Computed values

[HSE06 ΔSCF on r²SCAN+rVV10 geometries] hydroxylated α-cristobalite SiO2(101) (single silanols, 4.9 OH/nm²), C atom (in C6H19BHfN3O2; bonded to 3 H and N; one of 6 alike) of the adsorbed product of the step B-O-H* + Hf(NMe2)4 → B-O-Hf(NMe2)3* + HNMe2 (earlier: BCl3 binds at O-H and loses Cl as HCl, then H2O replaces the grafted group's Cl with OH, releasing HCl (twice)), adsorbate coverage of 0.61 per nm² (remark: its lab check passed, but had no case like this; the product may have lower forms): C 1s XPS peak position on a binding-energy scale zeroed at the adsorbate-free surface's vacuum level and calibrated with one measured line = 290.77 eV